First-principles data

According to r²SCAN, Cd24Zn7CrO32 [Cm] has an atomic volume of 15.1 Å³ per atom.
At the HSE06 level, Cd3GaO4 [Pmn21] shows an atomic volume of 15.2 Å³ per atom.
At the r²SCAN level, Tb(SeO3)F [P21/m] shows an atomic volume of 16.9 Å³ per atom.
At the r²SCAN level, FeNb3Se6 [P6322] shows an atomic volume of 20.4 Å³ per atom.